| Compound | Space group | System | Functional | Remark | Result |
|---|---|---|---|---|---|
| α-cristobalite SiO₂(101) surface with 4.9 single silanol groups per nm² | - | Si atom (in Cl2HSi; bonded to H and 2 Cl, and to O of the surface) of the adsorbed product of the step O-H* + SiHCl3 → O-SiHCl2* + HCl, coverage 0.61 × 10¹⁴ cm⁻² | r²SCAN+rVV10 | the product may have lower forms | silicon–hydrogen bond length 1.46 angstrom; min. Si-Cl bond distance 2.04 angstrom; longest Si–Cl bond length 2.06 angstrom; Si–O bond length to the surface 1.60 angstrom; height relative to the topmost heavy atom of the surface before adsorption 1.6 angstrom |
| TiN | Fm3̄m | Ru diffusing by the vacancy mechanism, replacing titanium, with a titanium-site vacancy as its partner | RPBE on r²SCAN geometries | not checked against measurements | binding energy of the solute–vacancy pair (positive values mean binding) 0.29 eV |
| decomposition of surface-bound H₂O to surface-bound OH and H on Ru(0001) with 7.9 coadsorbed O atoms per nm² | - | slab area 1.02 × 10⁻¹⁴ cm² per cell | rev-vdW-DF2 | not checked against measurements | ΔE of reaction with adsorbates at infinite separation 0.52 eV |
| m-HfO₂ | - | Oᵢ–Oᵢ pair, charge +1, at a 3-fold site of O, C1 symmetry, local vibrational mode: the 2nd highest of 2 | RPBE at r²SCAN's lattice | its lab check passed, but had no case like this | harmonic frequency 875 cm^-1 |
| B out-diffusion at the Cu(111) surface | - | 2.0 B/nm², most stable site at 2.15–4.3 Å depth → most stable site at depth ≤ 2.15 Å | BEEF-vdW on rescaled rev-vdW-DF2 geometries | not checked against measurements | overall barrier height excluding zero-point energy 0.91 eV |
| clean β2(2×4) reconstruction of GaAs(001) | - | reaction PH3(g) → PH2* + H* (dissociative adsorption; PH2 goes to the Ga atom and H to the As atom) at a threefold atom at the trench's edge and the dimer atom that it bears (bare Ga and bare As), slab model with a 2.55 nm² lateral cell | HSE06-D3(BJ)//r²SCAN+rVV10 | r2SCAN+rVV10 missed its lab check on barriers | activation barrier relative to the adsorbed state 1.28 eV; ETS relative to separated reactants 0.31 eV; reverse barrier 1.24 eV |
| amorphous In-Ga-Zn-O (In:Ga:Zn = 2:2:1) | - | O atom (bonded to 3 In and 1 Ga at 1.84 to 2.57 Å), defect-free quenched configuration #1 | LAK on r²SCAN geometries | such values missed their lab check; a learned potential made the glass | oxygen-17 quadrupolar coupling C_Q 3.78 MHz |
| GaN with 12.5% cation-site Zr doping compensated by 4.17% cation-site vacancies in the layered-hexagonal (h-BN-type) phase, layers held planar | - | unstressed, disorder represented by a single Ga₄₀Zr₆N₄₈ quasirandom cell | r²SCAN+rVV10 | not checked against measurements | energy relative to the wurtzite phase 309.6 meV per formula unit |
| (0001) surface of AlN with 3/4 of the first-layer aluminum atoms bonded to OH and 1/4 to H₂O | - | etch step *Al + *OH + HF(g) + H2O(g) → *Al-F + H2O(g) + H2O(g) (HF turning OH into H2O, with H2O as the proton's relay), simulation box with 1.00 nm² in-plane area | RPBE//r²SCAN+rVV10 | not checked against measurements; a lower path may exist; other bonds change too; the polar slab has an unscreened field; the surface is metastable, as it has a lower form | activation barrier (from an intermediate) 0.90 eV; TS energy relative to isolated reactants 0.30 eV; reverse activation energy relative to the adsorbed products 0.73 eV; overall activation energy (maximum energy rise from any state to any later state, desorption included) 0.90 eV |
| amorphous In-Ga-Zn-O (In:Ga:Zn = 1:3:2) | - | O atom (neighbours Ga at 1.83 Å (which has 4 O), Zn at 1.89 Å (4 O), Zn at 1.91 Å (4 O); 2.87 Å from the defect) at an O vacancy (charge +1; the missing O was bonded to 2 Ga and 2 Zn; nearest metals Zn at 1.4 Å, Ga at 1.8 Å, Zn at 2.3 Å, Ga at 2.3 Å and Ga at 3.4 Å) | LAK on r²SCAN geometries | not checked against measurements; a learned potential made the glass; this form is never the stable one in HSE06 | ¹⁷O isotropic hyperfine coupling constant -39.9 MHz; ¹⁷O hyperfine tensor eigenvalue closest to zero -28.4 MHz; intermediate-magnitude ¹⁷O A-tensor principal component -28.6 MHz; ¹⁷O hyperfine principal value (largest in magnitude) -62.6 MHz |
| AlN (wurtzite), Sc content 12.5% of cation sites | - | zero stress, single Al₄₂Sc₆N₄₈ SQS, lowest-energy unconstrained switching path found, 48 f.u. reversed | DFT-LDA | not checked against measurements | polarisation switching barrier 81.0 meV per formula unit |
| SrCu₂Si₂ | I4/mmm | (110) single crystal, transport along [11̄1], fully diffuse surface scattering (p = 0) | r²SCAN + a Boltzmann size-effect model | not checked against measurements; its bulk resistivity comes from a calculation that missed its lab check | line resistivity at 295 K (5 nm CD, aspect ratio 1) 29.0 μΩ cm; line resistivity at 295 K (10 nm CD, aspect ratio 1) 18.7 μΩ cm; line resistivity at 295 K (20 nm CD, aspect ratio 1) 13.5 μΩ cm |
| bare NiAl (110) substrate | - | Ru atom (in a molecule with no bond to the surface; bonded to 10 C) of intact adsorbed Ru(EtCp)2, coverage 1.08 × 10¹⁴ cm⁻² | r²SCAN on r²SCAN+rVV10 geometries | the hole is probably overscreened in this small cell; a charge-transfer final state, so the main line may lie higher | Bader charge on Ru in the core-hole state, including the charge of the hole 0.34 e; increase in the adsorbate's Bader electron population with the core hole (an overestimate of the charge transfer) 0.43 |
| Si–O cleavage reaction of Si(OH)₃-OH with HF₂⁻ (solvent: water) | - | 3 additional explicit water molecules, 1 M etchant, associative mechanism | ωB97M-V/SMD//B3LYP-D4 | this method missed its lab check; the change with temperature is unreliable | effective activation Gibbs energy at 80 °C (maximum rise above the lowest preceding minimum, reactants included) 60.1 kJ/mol; log10 of the Eyring rate constant per bond (s⁻¹) at 80 °C and 1 M etchant 4.0 |
| the reaction SiH2N(C(CH3)(NCH(CH3)2))(CH(CH3)2)* → iPr-amd* + SiH2* on Ni/Si-terminated NiSi(010) (axes b < a < c) | - | iPr-amd: N,N'-diisopropylacetamidinate | optB88-vdW//rev-vdW-DF2 | the same calculation in rev-vdW-DF2 missed its lab check | activation energy from the adsorbed reactant 0.84 eV |
| polar orthorhombic (Pca21) Hf₀.₅Zr₀.₅O₂ with Fe on 12.5% of the cation sites and compensating vacancies on 3.12% of the O sites | - | zero external stress, single Hf₁₄Zr₁₄Fe₄O₆₂ SQS cell, concerted ferroelectric switching via tetragonal geometry | DFT (PBEsol) | not checked against measurements | polarisation switching barrier 68.8 meV per formula unit; E_reversed − E_initial (dopants fixed in place) 59.7 meV per formula unit; c-axis spontaneous polarization, half the polarization change on switching 43.0 μC/cm² |
| zinc-blende GaP | F-43m | vacancy of Ga next to a vacancy of P, in its lowest form at each charge | HSE06 hybrid DFT | not checked against measurements | CTL (+1/0) referenced to the valence band edge, cell volume changed hydrostatically by -1.5% 0.349 eV; CTL (+1/0) referenced to the valence band edge, cell volume changed hydrostatically by +1.5% 0.408 eV; (+1/0) transition level above the valence band maximum under +2% biaxial (001) in-plane strain, for the lowest-energy orientation 0.344 eV; thermodynamic transition level (+1/0) relative to the valence band maximum, uniaxial stress along [110] giving -1% strain, energetically preferred orientation 0.317 eV; thermodynamic transition level (+1/0) relative to the valence band maximum, uniaxial stress along [110] giving +1% strain, energetically preferred orientation 0.377 eV |
| a 4-atom Pd cluster on bare β-Mo2N(001) | - | lowest form found, unreacted with the surface | r²SCAN+rVV10 | this method missed its lab check; the slab's magnetism may be an artefact; this method wrongly makes the bulk metal magnetic | ΔE per atom relative to bulk metal 0.08 eV |
| InGaZnO₄ quenched into the amorphous state at 3 K ps⁻¹ | - | H atom (neighbours Zn at 1.65 Å (which has 3 O), Zn at 1.95 Å (5 O); nearest O at 2.69 and 2.78 Å) at an O vacancy holding one H (charge 0; as H on metal; the missing O was bonded to 1 In, 1 Ga and 1 Zn; nearest metals Ga at 2.0 Å, In at 2.0 Å, Zn at 2.1 Å, Zn at 2.8 Å and Ga at 3.0 Å) | HSE06 on r²SCAN geometries | a learned potential made the glass; it may ionize in a larger cell; this form is never the stable one in HSE06 | integrated s spin density within the atom's PAW sphere 0.035 electrons |
| Al-terminated L12 Al3Sc(100) with one adsorbed O atom per cell | - | in-plane cell area 134 Å² | r²SCAN + Boltzmann transport | this method missed its lab check on pure metals | degree of diffuse electron scattering, 1 - p (0 when purely specular) 0.278; Δρ·d per surface, thick-film limit 7.45 μΩ cm nm; σ_diff per defect 34.7 Å²; defect contribution to resistivity times film thickness, relative to the clean surface and normalized to 1 defect/nm² 9.30 μΩ cm nm |
| K_Pb substitutional defect at the 180° DW on (100) in tetragonal PbTiO₃ | - | SrTiO₃-clamped a and b axes, net charge -1 on the defect, crystal coordinates (0, 0, 0) in the non-polar parent cell, defect density on the wall 1 per 65 Å², wall moving as a whole flat front | PBEsol on r²SCAN+rVV10 geometries | not checked against measurements | domain-wall motion barrier without the defect, for the same wall area 0.317 eV |
| alpha-Al₂O₃ | - | Irᵢ, charge -1, atom: Ir with 3 O at 1.99 to 2.41 Å and 3 Al at 2.20 to 2.29 Å, part of the defect | r²SCAN ΔSCF | such values missed their lab check, which had only other elements; the frozen core may make Ir's shifts too large | ΔEB(Ir 4f) relative to Ir_Al (q = 0) -3.86 eV; initial-state contribution to the Ir 4f core-level shift relative to substitutional Ir on the Al site in charge state 0 -3.59 eV; final-state contribution to the Ir 4f core-level shift relative to Ir on the Al site in charge state 0 -0.27 eV |
| V_O defect in the interface region of a-ZrO₂ on a-SiO₂ | - | 0.8 Å into the amorphous SiO2 from interface 1, total charge +1, reaction: H in the O vacancy → the vacancy + H on a nearby anion | r2SCAN meta-GGA | one path at one site in one model; not checked against measurements | energy barrier from the initial state to the transition state 1.10 eV; reverse barrier 1.65 eV; energy change of the reaction (products minus reactants) -0.54 eV |
| amorphous In-Ga-Zn-O (In:Ga:Zn = 2:1:1) | - | O atom (neighbours Zn at 1.98 Å (which has 4 O), In at 2.06 Å (5 O), In at 2.09 Å (6 O)), no defects, quench #2, broadening = 1 eV, energy calibrated to expt. ZnO peak | r²SCAN with a full core hole | such values missed their lab check; a learned potential made the glass | O K-edge absorption onset at a cross section of 0.25 Mb 531.39 eV; O K-edge absorption centroid position in the 528–548 eV window 538.06 eV; O K-edge XANES peak energy (peak 1 of 3) 534.9 eV; O K-edge NEXAFS peak energy (2nd peak out of 3) 537.4 eV; O K-edge XAS peak energy E_peak (3rd of 3) 542.7 eV |